First-principles data

crystal & space group & functional & result \\
\hline
AuHfN & R$\bar{3}$m & r2SCAN meta-GGA & E$_{f}$ -1.23 eV atom⁻¹ \\
Ca$_{2}$Ru$_{2}$B$_{2}$C & C2/m & r2SCAN meta-GGA & elastic constant C$_{11}$ 206 GPa; elastic constant C$_{12}$ 43.9 GPa; elastic constant C$_{13}$ 59.2 GPa; elastic constant C$_{22}$ 154 GPa; elastic constant C$_{23}$ 46.8 GPa; elastic constant C$_{33}$ 136 GPa \\
CsLiCeO3 & Cmcm & r²SCAN shifted to the HSE06 gap & direct absorption edge (α = 1 μm⁻¹) 4.39 eV; theoretical excess of the optical onset over the energy gap 0.18 eV; direct absorption edge (α = 10 μm⁻¹) 4.59 eV; direct-transition absorption coefficient α(589 nm) 0.00 per μm; η$_{max}$ of an ideal 0.5 μm thick solar cell (direct transitions only) 0.0 % \\
L21 Au$_{2}$CuAl & - & r2SCAN meta-GGA & Au-5d N(E$_{F}$) per eV per Au atom 0.074; Cu-3d N(E$_{F}$) per eV per Cu atom 0.093; Al-3p N(E$_{F}$) per eV per Al atom 0.35 \\
Sr2Au6Ga3 & R-3c & r2SCAN meta-GGA & E$_{f}$ -0.60 eV atom⁻¹ \\
Pd2HfGa & Pmmn & r2SCAN meta-GGA & bulk resistivity times mean free path along the axis where the product is largest 18.3 ×10⁻¹⁶ Ω m² \\
VNi$_{2}$Pt$_{5}$ & Pbam & r2SCAN meta-GGA & electric field gradient V$_{zz}$ at V 1.94 ×10²¹ V/m²; asymmetry parameter η of the V EFG tensor 0.25; magnitude of e²qQ/h at the V site 2.44 MHz; highest-frequency V NQR line 0.520 MHz; electric field gradient V$_{zz}$ at Ni -2.38 ×10²¹ V/m²; asymmetry parameter η of the Ni EFG tensor 0.18 \\
Ca$_{2}$MgPd$_{3}$Sb$_{4}$ & P$\bar{4}$m2 & r2SCAN meta-GGA & minimum palladium–antimony bond distance d$_{min}$ 2.62 angstrom; minimum magnesium–antimony bond distance d$_{min}$ 2.80 angstrom; minimum calcium–antimony bond distance d$_{min}$ 3.36 angstrom \\